Computed values

According to r2SCAN+U, Au₅VO₄ [P1̄] has a V/N of 15.8 Å³ per atom.